First-principles data

With HSEsol, we obtain for a two-dimensional (2D) nanosheet of PbBr2 (lead dibromide) a calculated bandgap of 3.5 eV.
Calculations on Ba2SnTiO6 (Fm-3m) (at 3 GPa) with PBEsol yield a Hill shear modulus of 109.5 GPa, a Hill-averaged Young's modulus of 272.5 GPa, a C11 of 317.5 GPa, a C12 of 108.2 GPa and a C44 of 112.8 GPa.